Task: estimate the r2SCAN, for the best-conducting or the mean polarisation result for hexagonal Rh3Te4 [P6_3/mmc, #194] (remark: above a zero of ε1 at 3.28 eV that is too damped to count).
Answer: energy ħω_pl of the lowest plasma resonance (highest-conductivity or mean polarisation) 20.66 eV

Q: What does r2SCAN, for the best-conducting or the mean polarisation give for tetragonal BaTeF [P4/nmm, #129]?
A: The energy ħω_pl of the lowest plasma resonance (highest-conductivity or mean polarisation) is 3.12 eV.